With r²SCAN+rVV10 with HSE06 band edges, we obtain for cubic sodium chloride (100) on t-HfO2(100), lattice match 2 a valence offset (film less substrate) of -0.541 eV and a conduction offset (film less substrate) of -0.160 eV.

Calculations on Fm-3m CaS(100) on Fd-3m Si(100) with r²SCAN+rVV10 with HSE06 band edges yield a valence offset (film less substrate) of -1.85 eV and a conduction offset (film less substrate) of 0.433 eV.

With r²SCAN+rVV10 with HSE06 band edges, we obtain for B1 magnesium oxide (100) on rhombohedral LiRhO2(10-14) a valence offset (film less substrate) of -1.52 eV and a conduction offset (film less substrate) of 1.79 eV.

With r²SCAN+rVV10 with HSE06 band edges, we obtain for cubic sodium chloride (100) on rhombohedral MgAl2Se4(0001) a valence offset (film less substrate) of -2.23 eV and a conduction offset (film less substrate) of 2.50 eV.

Calculations on tetragonal zinc fluoride (110) on cubic zinc telluride (110) with r²SCAN+rVV10 with HSE06 band edges yield a valence offset (film less substrate) of -4.72 eV and a conduction offset (film less substrate) of -0.600 eV.

With r²SCAN+rVV10 with HSE06 band edges, we obtain for hexagonal molybdenum diselenide (0001) on gallium selenide (0001) [P6_3/mmc] a valence offset (film less substrate) of 0.158 eV and a conduction offset (film less substrate) of -0.234 eV.

With r²SCAN+rVV10 with HSE06 band edges, we obtain for cubic sodium sulfide (111) on hexagonal gallium(II) sulfide (0001) a valence offset (film less substrate) of 0.909 eV and a conduction offset (film less substrate) of 2.22 eV.

With r²SCAN+rVV10 with HSE06 band edges, we obtain for monoclinic HZO(001) [ferroelectric hafnia (100)] on cubic barium selenide (100) a valence offset (film less substrate) of -2.14 eV and a conduction offset (film less substrate) of 0.917 eV.

With r²SCAN+rVV10 with HSE06 band edges, we obtain for hexagonal molybdenum diselenide (0001) on cubic beryllium sulfide (111)B a valence offset (film less substrate) of 0.539 eV and a conduction offset (film less substrate) of -2.14 eV.

Calculations on Fm-3m ScN(100) on Pna21 MgSiN2(010) with r²SCAN+rVV10 with HSE06 band edges yield a valence offset (film less substrate) of 1.39 eV and a conduction offset (film less substrate) of -3.27 eV.

With r²SCAN+rVV10 with HSE06 band edges, we obtain for Fm-3m LiCl(100) on Fm-3m CsF(100) a valence offset (film less substrate) of 0.0770 eV and a conduction offset (film less substrate) of 0.625 eV.

Calculations on Fm-3m SrO(100) on I4/m CsAgO(110), fit 2 with r²SCAN+rVV10 with HSE06 band edges yield a valence offset (film less substrate) of -0.0584 eV and a conduction offset (film less substrate) of 1.98 eV.

With r²SCAN+rVV10 with HSE06 band edges, we obtain for P-3m1 MgI2(0001) on Pnma ThS2(001) a valence offset (film less substrate) of -1.89 eV and a conduction offset (film less substrate) of 0.599 eV.

With r²SCAN+rVV10 with HSE06 band edges, we obtain for trigonal magnesium chloride (0001) on cubic beryllium sulfide (110) a valence offset (film less substrate) of -1.77 eV and a conduction offset (film less substrate) of 1.15 eV.

Calculations on cubic copper(I) bromide (110) on orthorhombic lanthanum rhodate (001) with r²SCAN+rVV10 with HSE06 band edges yield a valence offset (film less substrate) of 0.486 eV and a conduction offset (film less substrate) of 0.526 eV.

Calculations on cubic aluminum arsenide (110) on palmierite-type barium orthovanadate (01-12) with r²SCAN+rVV10 with HSE06 band edges yield a valence offset (film less substrate) of 3.69 eV and a conduction offset (film less substrate) of 0.325 eV.

With r²SCAN+rVV10 with HSE06 band edges, we obtain for Fm-3m LiF(100) on Immm RbO(013), fit 3 a valence offset (film less substrate) of -7.27 eV and a conduction offset (film less substrate) of 1.08 eV.

Calculations on Fm-3m KF(100) on Pm-3m LaAlO3(110), fit 2 with r²SCAN+rVV10 with HSE06 band edges yield a valence offset (film less substrate) of -2.30 eV and a conduction offset (film less substrate) of 1.23 eV.

With r²SCAN+rVV10 with HSE06 band edges, we obtain for I4/mmm Sr2ZnN2(001) on R3m MoS2(0001) a valence offset (film less substrate) of 0.666 eV and a conduction offset (film less substrate) of 0.876 eV.

Calculations on F-43m GaAs(110) on Pbam PbZrO3(001) with r²SCAN+rVV10 with HSE06 band edges yield a valence offset (film less substrate) of 2.48 eV and a conduction offset (film less substrate) of 0.256 eV.

With r²SCAN+rVV10 with HSE06 band edges, we obtain for rhombohedral indium fluoride (0001) on cubic silicon(111) a valence offset (film less substrate) of -5.42 eV and a conduction offset (film less substrate) of -0.0961 eV.

With r²SCAN+rVV10 with HSE06 band edges, we obtain for orthorhombic disilicon dinitride oxide (110) on rhombohedral IGZO(11-20) a valence offset (film less substrate) of 0.808 eV and a conduction offset (film less substrate) of 4.47 eV.

Calculations on hexagonal molybdenum disulfide (0001) on cubic indium phosphide (110), lattice match 3 with r²SCAN+rVV10 with HSE06 band edges yield a valence offset (film less substrate) of -0.0745 eV and a conduction offset (film less substrate) of -0.0102 eV.

Calculations on titanium dioxide (100) [P4_2/mnm] on tetragonal germanium dioxide (100) with r²SCAN+rVV10 with HSE06 band edges yield a valence offset (film less substrate) of 0.219 eV and a conduction offset (film less substrate) of -0.156 eV.

Calculations on cubic Ca3BiN(110) on hexagonal cadmium sulfide (11-20) with r²SCAN+rVV10 with HSE06 band edges yield a valence offset (film less substrate) of 2.66 eV and a conduction offset (film less substrate) of 1.17 eV.

With r²SCAN+rVV10 with HSE06 band edges, we obtain for NaCl-type sodium iodide (100) on tetragonal germanium dioxide (100) a valence offset (film less substrate) of 3.29 eV and a conduction offset (film less substrate) of 4.01 eV.

Calculations on Fddd RuAl2(111) on F-43m YNiBi(110) with r²SCAN+rVV10 with HSE06 band edges yield a valence offset (film less substrate) of 0.301 eV and a conduction offset (film less substrate) of 0.676 eV.

Calculations on Pnma SnS(100) on P21/m In6S7(001) with r²SCAN+rVV10 with HSE06 band edges yield a valence offset (film less substrate) of 0.706 eV and a conduction offset (film less substrate) of 1.23 eV.

With r²SCAN+rVV10 with HSE06 band edges, we obtain for Fm-3m ZrO2(110) on P-1 In4Sn3O12(001), fit 2 a valence offset (film less substrate) of 0.966 eV and a conduction offset (film less substrate) of 3.18 eV.

With r²SCAN+rVV10 with HSE06 band edges, we obtain for P-3m1 Nd2O3(01-11) on P-3m1 La2O3(01-11) (remark: 4f levels left out) a valence offset (film less substrate) of -0.0362 eV and a conduction offset (film less substrate) of -0.0377 eV.

Calculations on cubic sodium chloride (100) on cubic lanthanum aluminate (110), lattice match 3 with r²SCAN+rVV10 with HSE06 band edges yield a valence offset (film less substrate) of -0.674 eV and a conduction offset (film less substrate) of 1.14 eV.

Calculations on I4/mmm SnF4(001) on F-43m GaAs(100) with r²SCAN+rVV10 with HSE06 band edges yield a valence offset (film less substrate) of -4.92 eV and a conduction offset (film less substrate) of -0.683 eV.